Computed values

Task: estimate the PBEsol result for the (001) surface of CrNb2CN2 [Immm] (18.4 Å slab).
Answer: surface energy 2.02 J/m²

Q: What does PBE give for In3AlGa2N6 [Cm]?
A: The density is 6.068 g/cm³, the mean distance to the nearest neighbour is 1.997 Å, the lattice constant a is 12.53 Å, the lattice constant b is 3.365 Å, the lattice constant c is 7.992 Å and the β of the conventional cell is 104.8 °.